DFT results

| formula | space group | case | functional | theoretical electronic band gap [eV] | experiment |
|---|---|---|---|---|---|
| rock-salt indium(II) selenide | - | +1.5% (001) biaxial strain | HSE06 | 0.0 | unstrained InSe (phase not stated): band gap 1.3 eV (298 K, direct, bulk) |
| PdIn | Pm-3m | +0.8% uniaxial strain along [110] | LDA | 0.0 | unstrained PdIn (B2, Pm-3m): band gap 0 eV (a metal, no gap) |
| W3Te5O | No. 8 | - | PBE0-1/3 | 2.3 | - |
| LaH2I | R-3m | - | DD-RSH-CAM | 3.6 | - |